Compound	Symmetry	Case	Theory	Remark	Result
monoclinic (P21/c) Hf0.5Zr0.5O2 with Y on 6.25% of the cation sites and compensating vacancies on 1.56% of the O sites	-	clamped to the polar phase's (111) plane at +3% biaxial strain, in its own lowest orientation, one quasi-random Hf15Zr15Y2O63 cell	PBEsol	not checked against measurements	relative energy with respect to the ferroelectric Pca2_1 film -44.0 meV per formula unit
gas-phase abstraction Ru(chd)(CO)3 + Cl → Ru(cyclo[CH2CHCHCHCHCH])(CO)3 + HCl	-	chd: 1,3-cyclohexadiene	ωB97X-D3(BJ)	-	298 K reaction entropy at 1 bar 43.3 J/(mol K); vibrational zero-point term in Δ_rH -19.4 kJ mol⁻¹
gaseous HfCl4(CO)	-	name: carbonyltetrachlorohafnium	binary-encounter-Bethe (BEB) theory on Hartree-Fock orbitals with an ωB97M-V threshold	not checked against measurements; Hartree-Fock's electronic state may differ from DFT's	k_iz (Maxwellian, T_e = 2 eV) 2.1e-16 m³/s; k_iz (Maxwellian, T_e = 3 eV) 2.4e-15 m³/s; k_iz (Maxwellian, T_e = 5 eV) 1.9e-14 m³/s; k_iz (Maxwellian, T_e = 10 eV) 1.1e-13 m³/s
BAs	F-43m, cubic	CTB on (111), rotation-type twin, biaxially compressed by 2% in the fault plane	r2SCAN	-	expansion normal to the fault plane 0.015 Å; potential energy offset for electrons across the fault, cation-face side minus anion-face side -0.019 eV
clean Ge(111)-2×2 with adatoms	-	neutral P atom on Ge's site, 1.66 nm² cell	HSE06-D3(BJ)//r2SCAN+rVV10	r2SCAN+rVV10 missed its lab check	segregation energy from the sixth atomic layer to an adatom's place (negative if favourable) 0.03 eV; segregation energy from the sixth atomic layer to the top atomic layer (a site that bears an adatom) (negative if favourable) -0.45 eV; segregation energy from the sixth atomic layer to the top atomic layer (a threefold site) (negative if favourable) -0.84 eV; E_seg (layer 6 → layer 2), negative if favorable -0.75 eV; segregation energy from the 6th to the 3rd atomic layer, negative if favorable -0.36 eV
amorphous Ta2O5 with 4.7 OH per nm²	-	reaction O-H* + Hf(NMe2)4 → O-Hf(NMe2)3* + HNMe2 (Hf(NMe2)4 = tetrakis(dimethylamido)hafnium) at a full inhibitor layer of acetylacetone (enol) (bound by Hacac + OH* → C5H7O2* + H2O; 3.1 per nm²), 1.27 nm² cell, gas at 10 Pa	transition-state theory on HSE06-D3(BJ)//r2SCAN+rVV10	not checked against measurements; from a constrained structure, not a true saddle; one patch of a glass that a learned potential made; the slab has a lower form; with estimated vibrations	Arrhenius E_a of the reaction from the adsorbed state at 250 °C 0.74 eV; lg(k/s⁻¹) for the reaction starting from the adsorbed state, 250 °C 1.3; log10(k_rev/s⁻¹) at 250 °C 5.2; log10 of the reaction probability at 250 °C -10.3
formation of [Bi(C6H4O2)(H2O)3]⁺ from [Bi(H2O)8]³⁺ and C6H4O2²⁻ in aqueous solution with release of 5 H2O	-	ligand, in any protonation state: catecholate	PBE0-D3(BJ)/SMD//B3LYP-D4 with 12 explicit outer waters	the same calculation in ωB97M-V/SMD missed its lab check; the method's mean absolute error on like measurements is 2.2 log units	log K for binding at 25 °C 24.3
CsCl-type RuAl (0 0 1)/(-7 7 2) asymmetric tilt GB (θ = 78.6° about [110])	-	-	PBEsol	not checked against measurements	excess energy of the grain boundary per unit area 1.68 J m-2
amorphous indium gallium zinc oxide with an atomic ratio of In:Ga:Zn = 2:1:3	-	O atom (neighbours Ga at 1.83 Å (which has 4 O), Zn at 1.95 Å (4 O), In at 2.10 Å (6 O); H at 2.20 Å; 2.2 Å from the defect) at interstitial H (charge 0; as H on metal; nearest metals Zn at 1.8 Å, Zn at 1.9 Å, Zn at 2.6 Å, Ga at 2.6 Å and Zn at 3.0 Å)	HSE06 on r2SCAN geometries	a learned potential made the glass; the structure isn't a minimum in HSE06; this form is never the stable one in HSE06	N_s↑ − N_s↓ in the atom's PAW sphere 0.003 electrons; p-orbital spin population in the atom's PAW sphere 0.085 electrons
LuSi	Cmcm, orthorhombic	-	LAK	not checked against measurements	ρλ along the a axis at constant λ 45.6 ×10⁻¹⁶ Ω m²; resistivity–mean free path product for transport along b, constant-λ approximation 31.4 ×10⁻¹⁶ Ω m²; product of bulk resistivity and electron mean free path for current along c, with constant mean free path 7.47 ×10⁻¹⁶ Ω m²; (ρ₀λ)_avg, average over transport directions, constant mean free path 16.0 ×10⁻¹⁶ Ω m²
clean NiAl(110)	-	surface Al atom (bonded to 6 Ni and 3 Al, and to F and C of the adsorbate; 0.1 Å above the adsorbate-free surface's top heavy atom) beside reacted hexafluorobutadiene (split into 2 × F (on Al) and C4F4 (on Al and Ni)), coverage 1.08 × 10¹⁴ cm⁻²	RPBE ΔSCF on r2SCAN+rVV10 geometries	its lab check passed, but had no case like this; other products may be lower	ΔBE(Al 2p3/2) vs. the substrate peak 0.91 eV
Ta-doped m-ZrO2 (space group P21/c), 12.5% Ta and 3.12% charge-compensating vacancies on the cation sites	-	zero external stress, random alloy modelled by one Zr27Ta4O64 SQS	HSE06	not checked against measurements	calculated band-gap energy (counting any defect levels) 5.10 eV
gas-phase ion-pair formation e⁻ + MoCl2(PMe3) → MoCl2⁻ + PMe3⁺ + e⁻	-	-	ωB97M-V//ωB97X-D3(BJ)	not checked against measurements	0 K thermochemical threshold energy 7.22 eV
rutile TiO2 with 1 Al for Ti and 1 Cl for O in 8 formula units	-	lowest arrangement found, stress-free, space group Cm	PBEsol	not checked against measurements	calculated band-gap energy 2.13 eV
a-HfO2, surface OH number density = 6.7 per nm²	-	lateral cell area of 1.20 nm²	r2SCAN+rVV10	one patch of a glass that a learned potential made	valence band maximum of the slab's upper half relative to vacuum -5.67 eV; conduction band edge of the slab's upper half on the absolute (vacuum) scale -1.39 eV
atomic H on C2H5-precovered Ru(0001) (5.9 C2H5/nm²)	-	simulation cell of 1.02 nm² in the surface plane	rev-vdW-DF2	-	shortest adsorbate-to-substrate H–Ru bond distance 1.88 Å